| formula | symmetry | case | theory | remark | result |
|---|---|---|---|---|---|
| the Si vacancy on Ca/Si-terminated R-3m CaSi2(11-20) | - | top atoms shifted to the lowest form found in the cut's own cell | RPBE | not checked against measurements; uses lower magnetic states in which it wasn't relaxed; this form of the face wouldn't be stable in equilibrium | effective formation energy, measured from the perfectly stoichiometric bulk crystal at 300 °C 0.08 eV |
| Al5W | P6322 | interstitial Al | PBEsol | not checked against measurements | effective E_f of the defect in stoichiometric material at 300 °C 4.50 eV |
| Zr vacancy on Si-terminated C49 ZrSi2(130) | - | bulk-truncated surface, most stable termination | r2SCAN | not checked against measurements; its lowest form is Si vacancy plus Zr vacancy plus Si adatom; a lower form of the defect may exist; this ideal face wouldn't be stable in equilibrium | effective formation energy, measured from the perfectly stoichiometric bulk crystal at 300 °C 0.34 eV |
| Si_ad on Si-terminated RuSi(111) (CsCl type) | - | bulk-truncated surface, most stable termination | r2SCAN | not checked against measurements; this ideal face wouldn't be stable in equilibrium | effective formation energy, measured from the perfectly stoichiometric bulk crystal at 300 °C -0.13 eV |
| Ni₂Al₃ | #164 | Ni_Al-V_Al pair | r2SCAN | this method missed its lab check on diffusion in compounds; its lowest form is Ni vacancy plus 2 × Ni on Al's site | effective E_f of the defect in stoichiometric material at 300 °C 5.39 eV |
| the Al adatom on Al-terminated CsCl-type NiAl(111) | - | ideal cut, lowest-energy termination | r2SCAN | not checked against measurements; this ideal face wouldn't be stable in equilibrium | effective formation energy, measured from the perfectly stoichiometric bulk crystal at 300 °C 0.45 eV |
| Ti adatom on Ti₅Si₃(10-10) (Mn₅Si₃-type, Si/Ti-terminated) | - | bulk-truncated surface, most stable termination | RPBE | not checked against measurements; uses lower magnetic states in which it wasn't relaxed | effective formation energy, measured from the perfectly stoichiometric bulk crystal at 300 °C 0.43 eV |
| Re₂Al | #139 | V_Re-V_Al divacancy | r2SCAN | this method missed its lab check on diffusion in compounds; uses lower magnetic states in which it wasn't relaxed | effective E_f of the defect in stoichiometric material at 300 °C 5.42 eV |
| the Al vacancy on Al-terminated C15 Al2Sc(111) | - | ideal cut, lowest-energy termination | RPBE | not checked against measurements | effective formation energy, measured from the perfectly stoichiometric bulk crystal at 300 °C 0.89 eV |
| dizirconium silicide | #140 | V_Zr-V_Si divacancy | RPBE | the same calculation in r2SCAN missed its lab check on diffusion in compounds; its lowest form is 2 × Si vacancy plus Si on Zr's site | effective E_f of the defect in stoichiometric material at 300 °C 5.28 eV |
| Ti vacancy on Al/Ti-terminated Cmmm Al2Ti(010) | - | unreconstructed face with the lowest-energy terminating layer, indexed with a < b | PBEsol | not checked against measurements; uses lower magnetic states in which it wasn't relaxed | effective formation energy, measured from the perfectly stoichiometric bulk crystal at 300 °C 0.37 eV |
| V_Sc on ScSi(110) (CrB prototype, Si termination) | - | bulk-truncated surface, most stable termination | PBEsol | not checked against measurements; its lowest form is 2 × Si vacancy plus Sc vacancy plus 2 × Si adatom; a lower form of the defect may exist; this ideal face wouldn't be stable in equilibrium | effective formation energy, measured from the perfectly stoichiometric bulk crystal at 300 °C 1.07 eV |
| Al₂Lu | #227 | Al_Lu-V_Lu pair | PBEsol | the same calculation in r2SCAN missed its lab check on diffusion in compounds | effective E_f of the defect in stoichiometric material at 300 °C 3.59 eV |
| Si vacancy in the terminating Si layer of C40 NbSi₂(10-10) | - | as-cleaved surface cell kept, top atoms shifted to the lowest minimum found | PBEsol | not checked against measurements | effective formation energy, measured from the perfectly stoichiometric bulk crystal at 300 °C 0.19 eV |
| Al3Ni | Pnma | interstitial Ni | PBEsol | not checked against measurements | effective E_f of the defect in stoichiometric material at 300 °C 1.16 eV |
| zirconium trialuminide | #139 | Al_Zr-V_Zr pair, Al3Zr-type structure | PBEsol | the same calculation in r2SCAN missed its lab check on diffusion in compounds | effective E_f of the defect in stoichiometric material at 300 °C 3.38 eV |
| palladium monosilicide | #62 | Pd monovacancy | PBEsol | the same calculation in r2SCAN missed its lab check on diffusion in compounds | effective E_f of the defect in stoichiometric material at 300 °C 0.95 eV |
| platinum dialuminide | #225 | Pt self-interstitial | r2SCAN | not checked against measurements | effective E_f of the defect in stoichiometric material at 300 °C 0.50 eV |
| Al₆Re | #63 | Re_Al-V_Al pair | RPBE | the same calculation in r2SCAN missed its lab check on diffusion in compounds | effective E_f of the defect in stoichiometric material at 300 °C 2.91 eV |
| nickel monosilicide | #62 | Si_Ni-V_Ni pair | RPBE | the same calculation in r2SCAN missed its lab check on diffusion in compounds | effective E_f of the defect in stoichiometric material at 300 °C 3.15 eV |
| Al surface vacancy on Al-terminated D0_22-Al₃V(101) | - | bulk-truncated surface, most stable termination | r2SCAN | not checked against measurements; a lower form of the defect may exist; uses lower magnetic states in which it wasn't relaxed; this ideal face wouldn't be stable in equilibrium | effective formation energy, measured from the perfectly stoichiometric bulk crystal at 300 °C 0.32 eV |
| Ta adatom on Al/Ta-terminated D022 Al3Ta(112) | - | ideal bulk-truncated surface | RPBE | not checked against measurements; its lowest form is Ta on Al's site plus Al adatom; uses lower magnetic states in which it wasn't relaxed | effective formation energy, measured from the perfectly stoichiometric bulk crystal at 300 °C 1.52 eV |
| isolated Ti adatom on C49-type TiSi₂(010) with Si termination | - | bulk-truncated surface, most stable termination | RPBE | not checked against measurements; its lowest form is Si vacancy plus Ti on Si's site plus 2 × Si adatom; this ideal face wouldn't be stable in equilibrium | effective formation energy, measured from the perfectly stoichiometric bulk crystal at 300 °C 0.78 eV |
| Pd-site vacancy at the Pd/Si-terminated surface of the Fe₂P-type Pd₂Si(10-10) slab | - | bulk-truncated surface, most stable termination | r2SCAN | not checked against measurements; the crystal distorts easily, so it may depend on the cell | effective formation energy, measured from the perfectly stoichiometric bulk crystal at 300 °C 0.30 eV |